Within r2SCAN, glassy Co74Si16Ta10 (remark: a learned potential made the glass; some cells are partly ordered) is found to have a density d of 9.47 g/cm³. amorphous Ge44Te56 was studied in r2SCAN+rVV10 (remark: a learned potential made the glass), where its volumetric mass density equals 5.463 g/cm³, its Young modulus equals 26.449 GPa, its mean coordination number ⟨r⟩ equals 2.933, its average bond length equals 2.708 Å and its formation energy equals 0.059 eV per atom. glassy Cu50Ti50 was studied in r2SCAN (remark: a learned potential made the glass), where its density d equals 6.43 g/cm³. S30Si20Te50 glass was studied in r2SCAN+rVV10 (remark: a learned potential made the glass), where its density d equals 3.98 g/cm³. amorphous Zr66Si15Al10Ti9 oxide was studied in r2SCAN+rVV10 (remark: a learned potential made the glass), where its density d equals 4.67 g/cm³. Within a learned potential, Te45As41Ga14 glass is found to have a volumetric mass density of 5.136 g/cm³, a total atomic number density of 31.592 atoms/nm³ and an average coordination of 2.808. Al2O3-MgO glass (molar ratio 47.1:52.9) was studied in r2SCAN+rVV10 (remark: a learned potential made the glass), where its volumetric mass density equals 3.019 g/cm³, its Young modulus equals 132.418 GPa, its mean number of nearest neighbours around a cation equals 4.569, its average bond length equals 1.886 Å and its formation energy equals -3.125 eV per atom. Within r2SCAN+rVV10, HfO2-SiO2-ZrO2 glass (molar ratio 59:30:11) (remark: a learned potential made the glass) is found to have a density d of 6.79 g/cm³. Within a learned potential, amorphous Sb24Ge17Si15Se44 is found to have a volumetric mass density of 4.406 g/cm³, a total atomic number density of 32.949 atoms/nm³ and an average coordination of 2.963. amorphous Ge40Se39S21 was studied in r2SCAN+rVV10 (remark: a learned potential made the glass), where its volumetric mass density equals 4.068 g/cm³, its Young modulus equals 23.244 GPa, its mean coordination number ⟨r⟩ equals 2.770, its average bond length equals 2.365 Å and its formation energy equals -0.199 eV per atom. Within r2SCAN, amorphous Fe72Si12Zr11Ga5 (remark: a learned potential made the glass) is found to have a volumetric mass density of 7.158 g/cm³, a mean coordination number ⟨r⟩ of 12.435, an average bond length of 2.655 Å and a formation energy of -0.074 eV per atom. Within r2SCAN+rVV10, Se63Si37 glass (remark: a learned potential made the glass) is found to have a volumetric mass density of 3.293 g/cm³, a Young modulus of 17.284 GPa, a mean coordination number ⟨r⟩ of 2.740, an average bond length of 2.297 Å and a formation energy of -0.357 eV per atom. Within r2SCAN+rVV10, amorphous Sb31Te69 (remark: a learned potential made the glass) is found to have a volumetric mass density of 5.862 g/cm³, a Young modulus of 20.551 GPa, a mean coordination number ⟨r⟩ of 2.627, an average bond length of 2.901 Å and a formation energy of 0.025 eV per atom. Within r2SCAN+rVV10, Al2O3-Y2O3-HfO2 glass (molar ratio 43.1:19.5:37.4) (remark: a learned potential made the glass) is found to have a density d of 5.39 g/cm³. In2O3-ZnO-ZrO2 glass (molar ratio 25:46.2:28.7) was studied in r2SCAN+rVV10 (remark: a learned potential made the glass), where its volumetric mass density equals 6.022 g/cm³, its Young modulus equals 101.121 GPa, its mean number of nearest neighbours around a cation equals 5.227, its average bond length equals 2.097 Å and its formation energy equals -2.210 eV per atom. glassy Fe76P15B9 was studied in r2SCAN (remark: a learned potential made the glass), where its volumetric mass density equals 7.100 g/cm³, its mean coordination number ⟨r⟩ equals 11.995, its average bond length equals 2.511 Å and its formation energy equals -0.085 eV per atom. Within r2SCAN+rVV10, amorphous Ge36As28Te26S10 (remark: a learned potential made the glass) is found to have a density d of 4.99 g/cm³. amorphous Ge50S27Te23 was studied in r2SCAN+rVV10 (remark: a learned potential made the glass), where its density d equals 4.61 g/cm³. Ge39Te32Se29 glass was studied in r2SCAN+rVV10 (remark: a learned potential made the glass), where its volumetric mass density equals 4.918 g/cm³, its Young modulus equals 22.317 GPa, its mean coordination number ⟨r⟩ equals 2.757, its average bond length equals 2.534 Å and its formation energy equals -0.058 eV per atom. Within r2SCAN+rVV10, Al2O3-HfO2 glass (molar ratio 90.5:9.5) (remark: a learned potential made the glass) is found to have a density d of 3.63 g/cm³. Within r2SCAN+rVV10, Al2O3-SiO2 glass (molar ratio 44.9:55.1) (remark: a learned potential made the glass) is found to have a density d of 2.73 g/cm³. Within r2SCAN, glassy Fe66B24Ta10 (remark: a learned potential made the glass) is found to have a density d of 8.76 g/cm³. Within r2SCAN+rVV10, Al2O3-HfO2 glass (molar ratio 72.4:27.6) (remark: a learned potential made the glass) is found to have a volumetric mass density of 4.442 g/cm³, a Young modulus of 159.453 GPa, a mean number of nearest neighbours around a cation of 4.864, an average bond length of 1.868 Å and a formation energy of -3.317 eV per atom. glassy Ti49B31Ta20 was studied in r2SCAN (remark: a learned potential made the glass), where its volumetric mass density equals 7.554 g/cm³, its mean coordination number ⟨r⟩ equals 11.57, its average bond length equals 2.686 Å and its formation energy equals -0.247 eV per atom. Within r2SCAN+rVV10, amorphous La61Si20Hf14Ta5 oxide (remark: a learned potential made the glass) is found to have a density d of 6.20 g/cm³. ZnO-Ga2O3 glass (molar ratio 68.4:31.6) was studied in r2SCAN+rVV10 (remark: a learned potential made the glass), where its volumetric mass density equals 5.257 g/cm³, its Young modulus equals 92.807 GPa, its mean number of nearest neighbours around a cation equals 4.280, its average bond length equals 1.928 Å and its formation energy equals -1.786 eV per atom. ZnO-SnO2-Ga2O3 glass (molar ratio 51.1:40.2:8.7) was studied in r2SCAN+rVV10 (remark: a learned potential made the glass), where its volumetric mass density equals 6.066 g/cm³, its Young modulus equals 113.234 GPa, its mean number of nearest neighbours around a cation equals 4.988, its average bond length equals 2.011 Å and its formation energy equals -1.733 eV per atom. amorphous Al53B26Na12Si9 oxide was studied in r2SCAN+rVV10 (remark: a learned potential made the glass), where its density d equals 2.57 g/cm³. SiO2-Y2O3-Al2O3 glass (molar ratio 66.7:27.3:6) was studied in a learned potential, where its volumetric mass density equals 3.610 g/cm³, its total atomic number density equals 73.895 atoms/nm³ and its mean cation co-ordination number equals 5.102. Within r2SCAN+rVV10, amorphous Si12Ge8Te80 (remark: a learned potential made the glass) is found to have a density d of 5.15 g/cm³. Within r2SCAN+rVV10, Ge39Te33Sb28 glass (remark: a learned potential made the glass) is found to have a volumetric mass density of 5.697 g/cm³, a Young modulus of 33.430 GPa, a mean coordination number ⟨r⟩ of 3.163, an average bond length of 2.720 Å and a formation energy of 0.096 eV per atom. Within r2SCAN+rVV10, amorphous Ti50La26Si24 oxide (remark: a learned potential made the glass) is found to have a density d of 4.30 g/cm³.